formula  space group  system  theory  remark  energy above its best site in the terrace's middle [eV]
ruthenium metal (Ru)  P6₃/mmc, #194  adsorbed F* on the (0001) facet, unreconstructed, with the B step (close-packed, with a triangular microfacet), on the vicinal (01-19) surface with terraces 10.5 Å wide on average, between A and B steps in turn, one F per 8.1 Å of step, with F in the terrace's middle, bonded to 1 Ru of the terrace  PBEsol  not checked against measurements; on a coarse k-mesh; may be a saddle  0.20